## monoclinic ordered In₀.₅Ga₀.₅BN₂ (Pm)
SevenNet-l3i5 (machine-learned potential) results
maximum zone-centre vibrational frequency of the computational cell: 1053 cm^-1

## tetragonal N2 O1 Ti2 Zr1 (I4mm), (110)-oriented surface, t_film = 8.7 Å
DFT (PBEsol) results
DOS within ~0.2 eV of EF: 0.502 states/eV per atom

## rhombohedral In1 O3 Sc1 (R3c), (112̄0)-oriented surface, t_film = 10.7 Å
SCAN results
ionization potential: 6.78 eV

## monoclinic Ge2 Lu1 O7 Y1 (C2)
r2SCAN meta-GGA results
a-axis lattice constant: 6.948 angstrom
lattice parameter b: 9.070 angstrom
length of lattice vector c: 4.948 angstrom
ρ: 5.676 g/cm^3
mean nearest-neighbor separation: 1.837 angstrom
conventional-cell β: 102.1 °

## B2PSb (P3m1)
DFT (PBE) results
a-axis lattice constant: 3.464 angstrom
length of lattice vector c: 5.764 angstrom
ρ: 4.834 g/cm^3
mean nearest-neighbor separation: 2.048 angstrom
average nearest-neighbor distance around P (CN = 4): 2.058 angstrom

## PbSb2O6-type CaSb₂O₆ (P3̄1m)
HSE06@PBE results
computed Eg: 4.64 eV
experiment: band gap = 3.6 eV (layered structure)

## tetragonal Bi2 Pd1 (I4/mmm)
DFT (PBE) results
DOS within ~0.2 eV of EF: 0.422 states/eV per atom
Fermi-surface average of vF: 8.505 10⁵ m/s

## orthorhombic O5 Sn1 W1 (Pmma), H_O (site 1 of 5), 5% H doping
rev-vdW-DF2 results
DOS within ~0.4 eV of EF: 0.160 states/eV per atom

## monoclinic ordered In₀.₇₅Ga₀.₂₅Se₀.₇₅S₀.₂₅ (Pm)
PBE+D3 results
remark: doubtful: it includes the strain energy of another functional's geometry
heat of formation: -0.56 eV atom⁻¹

## Hf1 Se6 Sr1, isolated sheet
MS2 results
remark: doubtful
DOS within ~0.4 eV of EF: 0.303 states/eV per atom

## orthorhombic ordered Zr₀.₅Ti₀.₅Si₂ (Amm2), V_Si× (site 3 of 4), vs. pure elements, 30 atoms/cell
r2SCAN+SOC results
remark: doubtful: it includes the strain energy of another functional's geometry
defect formation energy: 1.48 eV

## Hf3ZrN4 (Imm2), (100) surface, 7.8 Å film
DFT-LDA results
DOS within ~0.2 eV of EF: 0.563 states/eV per atom